Computed values

With r2SCAN meta-GGA, we obtain for O on As's site with added H near the interface of Al2O3 on As-terminated In0.5Ga0.5As(001) (4.4 Å into the In0.5Ga0.5As from interface 1, the upper As-terminated (001) face of In0.5Ga0.5As against Al2O3) (remark: one site in one model; one charge is only metastable; the same calculation in HSE06 missed its lab check) a defect transition level (+1/0) above EV of In0.5Ga0.5As of -0.11 eV.